Computed values

1. InIr2Sc (Fm-3m): PET-OMAD-S (machine-learned potential) volume 16.2 Å³/atom
2. Ge3Si7 (R3m): GGA-PBEsol (remark: doubtful) total (electronic + ionic) dielectric constant 14.4
3. LiNbO3-type SnZnO3 (R3c), +3% [1-100] uniaxial strain: AK13 ⟨ε_∞⟩ 4.095, long-wavelength index of refraction (isotropic average) 2.024
4. Au4CaSr3As4 (C2/m): r²SCAN (remark: doubtful: the cell and its end members may not have kept one structure) mixing energy relative to SrAuAs and CaAuAs in the P63/mmc structure 4.265 meV/atom